Calculated properties

C1 Mo2 Si1 (Pmn21, no. 31)
functional: r2SCAN+SOC
formation energy from the elements: -0.10 eV atom⁻¹

Cr4 N1 (Cmmm, no. 65)
functional: HSE06 hybrid DFT
softest optical mode frequency at q = 0 (negative if unstable): -192.1 cm⁻¹

Au1 Ba1 Ga2 Zn1 (Imm2, no. 44)
functional: r2SCAN meta-GGA
formation energy from the elements: -0.53 eV atom⁻¹

L12 FePd3 (Pm-3m), +4.5% biaxial strain in the (110) plane
functional: r2SCAN meta-GGA
remark: without LO-TO splitting
maximum zone-center phonon frequency (no LO-TO splitting): 233 cm⁻¹

Ga3 In1 Se2 Te2 (R3m, no. 160), +0.5% (0001) biaxial strain
functional: HSE06+D3(BJ)
softest optical mode frequency at q = 0 (negative if unstable): 23.98 cm⁻¹

Cs1 Ga1 H2 (Cmcm, no. 63)
functional: DFT (PBEsol)
volume: 21.5 Å^3/atom

Ni3 P4 Pd1 Ru4 (P-43m, no. 215)
functional: SevenNet-0 (machine-learned potential)
v_t (polycrystal): 2.243 km s⁻¹
Debye temperature derived from elastic moduli: 316.4 K

In2 S1 Sc2 (R-3m, no. 166), uniaxial [11-20] strain of -0.5%
functional: r2SCAN meta-GGA
calculated band gap E_g: 0.00 eV